| Crystal | Symmetry | Method | Crystal lattice energy [kJ/mol] |
|---|---|---|---|
| CO₂-III | Cmce, No. 64 | r2SCAN+D3 | 27.7 |
| As₄S₃ | R3m, No. 160 | r2SCAN+rVV10 | 105.7 |